* MoO(acac) adsorbed on Mo(321), acac: acetylacetonate: r2SCAN+rVV10//rev-vdW-DF2 (remark: the same calculation in rev-vdW-DF2 missed its lab check) reaction energy to form it from solid molybdenum and gaseous CH4, H2O and H2 0.42 eV
* Ni(cyclo[CCHCHCHCH])(CH2CHCH2) adsorbed on Al/Ni-terminated NiAl(110) precovered with 0.6 Ni(Cp) per nm², 1.64 nm² cell: RPBE//rev-vdW-DF2 (remark: the same calculation in rev-vdW-DF2 missed its lab check on clean surfaces) formation energy (reference species: Ni(s), CH4(g), H2(g)) 11.23 eV
* N occupying the oxygen site in amorphous 3:2:1 In-Ga-Zn oxide, at an O site originally bonded to Zn at 2.01 Å, In at 2.04 Å, In at 2.10 Å, Fermi level at the conduction band minimum, against ½N2 and ½O2: r2SCAN (remark: a learned potential made the glass; not checked against measurements, and a related check on crystals missed; a single hole may be bound too weakly; one site in one model) formation energy at charge 0 4.49 eV
* Cl occupying the oxygen site in amorphous 5:1:6 In-Ga-Zn oxide, at an O site originally bonded to Zn at 1.94 Å, Zn at 1.97 Å, Zn at 2.03 Å, In at 2.10 Å, Fermi level at the conduction band minimum, against ½Cl2 and ½O2: DD-PBE0 (remark: a learned potential made the glass; not checked against measurements; one site in one model) formation energy at charge +1 1.67 eV
* O_i in a-In-Ga-O (In:Ga = 1:1), at a site where it rests at charge 0 as a peroxide ion, with O bonded to Ga at 1.89 Å, In at 2.21 Å, and O bonded to In at 2.15 Å, Ga at 2.27 Å, In at 2.37 Å, Fermi level at the conduction band minimum, against ½O2: HSE06 (remark: a learned potential made the glass; not checked against measurements, and a related check on crystals missed; one site in one model) formation energy at charge 0 1.40 eV, formation energy at charge -2 -0.48 eV
* CH3CH(CH2)CH3 on the mixed aluminum/cobalt-terminated CoAl (110) surface: optB88-vdW//rev-vdW-DF2 (remark: the same calculation in rev-vdW-DF2 missed its lab check) formation energy w.r.t. CH4(g) + H2(g) 2.03 eV
* cyclo[C(C)CCCHCHCH](ads) on Ru(10-15): RPBE//rev-vdW-DF2 (remark: the same calculation in rev-vdW-DF2 missed its lab check) formation energy w.r.t. CH4(g) + H2(g) 9.21 eV
* AlO(ads) on RuAl(100) with Al termination: RPBE//rev-vdW-DF2 (remark: the same calculation in rev-vdW-DF2 missed its lab check) formation energy (reference species: Al(s), H2O(g), H2(g)) -0.80 eV
* substitutional nitrogen impurity (N_O) in an amorphous oxide of Ga and Zn in the atomic ratio 5:1, at an O site originally bonded to Ga at 1.81 Å, Ga at 1.84 Å, Zn at 2.08 Å, Fermi level at the conduction band minimum, against ½N2 and ½O2: r2SCAN (remark: a learned potential made the glass; not checked against measurements, and a related check on crystals missed; one site in one model) formation energy at charge +1 6.37 eV, formation energy at charge -1 3.55 eV
* substitutional fluorine impurity (F_O) in an amorphous oxide of Ga and Zn in the atomic ratio 1:1, at an O site originally bonded to Ga at 1.89 Å, Zn at 1.94 Å, Zn at 1.97 Å, Zn at 2.05 Å, Fermi level at the conduction band minimum, against ½F2 and ½O2: DD-PBE0 (remark: a learned potential made the glass; not checked against measurements; one site in one model; includes a lasting rearrangement of the glass) formation energy at charge +1 0.70 eV, formation energy at charge -1 -0.56 eV
* near-interfacial H_i defect in an a-SiO2/a-InGaZnO4 stack, 6.0 Å into the amorphous InGaZnO4 from interface 2, bonded to 1 O at charge +1, bonded to 1 In + 1 Zn at charge -1, Fermi level at the VBM of amorphous InGaZnO4, against H2 molecules: HISS (remark: one site in one model; not checked against measurements) formation energy of the defect with charge q = +1 -3.85 eV
* RuH(PF3)3 adsorbed on Ru/Si-terminated CsCl-type RuSi(110): optB88-vdW//rev-vdW-DF2 (remark: the same calculation in rev-vdW-DF2 missed its lab check) reaction energy to form it from solid ruthenium and gaseous HF, PH3 and H2 -8.32 eV
* CCHCHC(C)CHC adsorbate on Rh(111): RPBE//rev-vdW-DF2 (remark: the same calculation in rev-vdW-DF2 missed its lab check) formation energy w.r.t. CH4(g) + H2(g) 9.73 eV
* N adatom on Ir(111) precovered with 7.8 NH per nm², 1.03 nm² cell: rev-vdW-DF2 (remark: this method missed its lab check on clean surfaces) formation energy w.r.t. NH3(g) + H2(g) 1.44 eV, ΔE_ads relative to the clean surface (positive = weaker adsorption) 0.95 eV
* cyclo[C(CH2CH3)(SiH)CHCHCHCH] adsorbed on Si-terminated CoSi2(111): rev-vdW-DF2 (remark: this method missed its lab check) E_form (ref. CH4(g), SiH4(g), H2(g)) 5.85 eV
* Mo(CO)5 adsorbed on Si-terminated tetragonal MoSi2(112) precovered with 2.4 Cl per nm², 1.65 nm² cell: r2SCAN+rVV10//rev-vdW-DF2 (remark: the same calculation in rev-vdW-DF2 missed its lab check on clean surfaces) reaction energy to form it from solid molybdenum and gaseous CH4, H2O and H2 9.84 eV, ΔE_ads relative to the clean surface (positive = weaker adsorption) 0.15 eV
* O_i in a-In-Ga-O (In:Ga = 1:2), at a site where it rests at charge 0 as a peroxide ion, with O bonded to Ga at 1.82 Å, and O bonded to Ga at 1.81 Å, Ga at 2.22 Å, Fermi level at the conduction band minimum, against ½O2: HISS (remark: a learned potential made the glass; not checked against measurements, and a related check on crystals missed; one site in one model; includes a lasting rearrangement of the glass) formation energy at charge -2 -2.80 eV
* HCO on the mixed cobalt/silicon-terminated CoSi (100) surface: optB88-vdW//rev-vdW-DF2 (remark: the same calculation in rev-vdW-DF2 missed its lab check; some starts fell apart, so it may be short-lived) E_form (ref. CH4(g), H2O(g), H2(g)) 1.16 eV
* IrO2 in P4_2/mnm, neutral Ir-site vacancy (V_Ir), rich limits set by the pure elements or spontaneous vacancies, ignoring other compounds: r2SCAN (remark: not checked against measurements) E_f (Ir-rich) 3.88 eV, E_f (O-rich) 1.02 eV
* substitutional nitrogen impurity (N_O) in low-density (5.53 g cm⁻³) amorphous InGaZnO4, at an O site originally bonded to Ga at 1.88 Å, Zn at 1.96 Å, Zn at 2.03 Å, Zn at 2.12 Å, Fermi level at the conduction band minimum, against ½N2 and ½O2: HSE06 (remark: a learned potential made the glass; not checked against measurements, and a related check on crystals missed; one site in one model) formation energy at charge -1 3.49 eV
* interstitial H near the interface of amorphous HfO2 on amorphous InGaZnO4, 5.6 Å into the amorphous HfO2 from interface 2, bonded to 1 O at charge +1, bonded to 2 Hf at charge -1, Fermi level at the VBM of amorphous InGaZnO4, against H2 molecules: HISS (remark: one site in one model; not checked against measurements) formation energy of the defect with charge q = +1 -3.91 eV, formation energy of the defect with charge q = -1 4.66 eV
* CH3CH(CH2)NC(CH3)NCH(CH3)CH3 on Al-terminated θ-CuAl2(001): rev-vdW-DF2 (remark: this method missed its lab check) E_form (ref. CH4(g), NH3(g), H2(g)) 5.09 eV
* an O vacancy in amorphous In-Ga oxide (In:Ga = 3:1), mean over 5 sites with 4 In around the O site, Fermi level at the conduction band minimum, against ½O2: HSE06 (remark: a learned potential made the glass; not checked against measurements) formation energy at charge +2 2.26 eV
* interstitial H near the interface of pseudomorphic Al0.25Ga0.75N on GaN(0001), 5.3 Å into the GaN from interface 1, the Ga face, (0001), of GaN against Al0.25Ga0.75N, bonded to 1 N at charge +1, bonded to 3 Ga at charge -1, Fermi level at the VBM of GaN, against H2 molecules: r2SCAN (remark: one site in one model; not checked against measurements) formation energy of the defect with charge q = +1 -0.10 eV, formation energy of the defect with charge q = 0 2.93 eV, formation energy of the defect with charge q = -1 4.42 eV